In2GaAs2Sb (space group #6) by WC (remark: doubtful: it includes the strain energy of another functional's geometry) -> heat of formation -0.17 eV per atom